PBEsol run on tetragonal InLa5Se4 [I4/m, No. 87] finished: volume = 29 Å³ per atom
TM run on triclinic AlKSeS [P-1, No. 2], P-1-ordered, unlike-pair fraction 43% (remark: doubtful) finished: hole mass (harmonic mean over directions) = 1.524 m_e